DFT results

formula	space group	case	method	remark	result	measured
TlMoOI4	C2	2D sheet, layer count 2	TASK	not the ground state	largest spin moment on one atom 1.028 μB	-
AlCo3Y2	R-3m	-	HSEsol	-	calculated band gap 0.0 eV	-
Nb2PdS6	C2/m	2D sheet, 1-layer-thick film	r²SCAN+D3(BJ)	-	cleavage energy 0.4 J/m²	-
Pt4CoZn3	Fmmm	-	r²SCAN	-	volume 14 Å³ per atom	-
NiRu2	Cmcm	-	r²SCAN	-	volume 13 Å³ per atom	-
SnCdPb2Te4 (110) surface	P4mm	d_slab = 12.6 Å	HSE06	-	calculated smallest direct gap 0.990 eV	-
Al3Rh2Nb	P4/mmm	-	HSE06	doubtful: it includes the strain energy of another functional's geometry	formation energy -1.0 eV per atom	-
MoCo2Ni	I-4m2	(100) surface, 5.3 Å film	HSE06	doubtful	work function 4.3 eV	-
CaCs2ClI3 (010) surface	Immm	d_slab = 9.1 Å	HSE06	-	calculated smallest direct gap 4.455 eV	-
CoV2MnMo2	C2/m	-	PET-OMat-S (machine-learned potential)	-	bulk modulus 219 GPa	-
chalcostibite CuSbS2	-	In_Sb, 1 of 8 replaced	r²SCAN	-	lattice constant a 6.134 Å; lattice constant b 3.799 Å; lattice constant c 14.34 Å; mean distance from the doped site to its 3 nearest neighbours 2.523 Å; change in volume per atom -0.572 %	-
Hf2ZrCr2N5	R-3m	-	r²SCAN+rVV10	-	density of states within about 0.4 eV of the Fermi level 0.273 states/eV per atom; spin polarisation near the Fermi level 0.96 %; largest spin moment on one atom 2.559 μB	-
alpha-cristobalite SiO2 (001) surface	-	d_slab = 12.3 Å	PBEsol+D3(BJ)	-	ionization energy 8.0 eV	SiO2 (amorphous): ionisation energy 9.4 eV
TiP2O6F2	P-3	2D sheet, 1-layer-thick film	vdW-DF3-opt2	-	electron affinity 5.5 eV	-
Ca6SrBaSe8	Imm2	-	PET-OMat-S (machine-learned potential)	-	bulk modulus 44 GPa	-
Al5Pd4Mn (110) surface	P4/mmm	d_slab = 8.5 Å	r²SCAN	-	density of states within about 0.2 eV of the Fermi level 0.397 states/eV per atom; spin polarisation near the Fermi level -9.75 %; largest spin moment on one atom 3.864 μB	-
Bi2NiAu	P-3m1	-	SevenNet-l3i5 (machine-learned potential)	-	volume 23 Å³ per atom	-
NiCoSi	Pnma	Cr_Si, 1 of 8 replaced	r²SCAN	doubtful: the average over energy may be far from the value at the Fermi level itself, and can even change the other way	density of states within about 0.4 eV of the Fermi level 0.812 states/eV per atom	-
NiTa8	I4/mmm	-	EAM (force field)	-	shear modulus (Hill average) 54.60 GPa; Young's modulus (Hill average) 147.9 GPa; elastic constant C11 198.4 GPa; elastic constant C12 151.6 GPa; elastic constant C13 149.5 GPa; elastic constant C33 235.2 GPa	-
Zn4Sc5La (110) surface	P4/mmm	d_slab = 9.4 Å	PBEsol	-	calculated band gap 0.0 eV	-
BaLa4	I4/mmm	(101) surface, 3.7 Å film	r²SCAN	-	work function 2.8 eV	-
NaO3 (010) surface	Imm2	d_slab = 16.2 Å	HSE03	-	work function 5.7 eV	-
GaSrBa2	P4/mmm	-	MS-PBEl	doubtful: it includes the strain energy of another functional's geometry	formation energy -0.2 eV per atom	-
SnVHfS6	Cm	2D sheet, layer count 2	HSE06+D3(BJ)	-	magnetic moment 0.1 μB per atom	-